With r²SCAN+rVV10, we obtain for the etch step (*Si)2(*SiH)Ge(OH) + H2O(g) → (*Si)2Ge(OH)2 + *SiH2 (H2O breaking the Ge-Si dimer bond) on (100) surface of Si₀.₅Ge₀.₅ in the 2×1 reconstruction with one H at each end of every dimer (Ge center, neighbors before reaction O (1.81 Å), Si (2.40 Å), Si (2.42 Å) and Si (2.46 Å), scission of the 2.46 Å bond, 1.22 nm² cell) (remark: not checked against measurements; one random arrangement of the alloy) an adsorption energy before reaction (negative if bound) of -0.52 eV and a reaction energy (from the separated reactants to the product) of -0.37 eV. Experimentally, Ta (Im-3m) has a mean surface energy of 2.5 J/m² (solid at melting point). With r²SCAN+rVV10 on rescaled PBEsol geometries, we obtain for the (320) facet of tantalum (Ta) (Im3̄m) (stepped surface with (110) terraces, unreconstructed) (remark: not checked against measurements) a surface energy of 2.94 J/m2.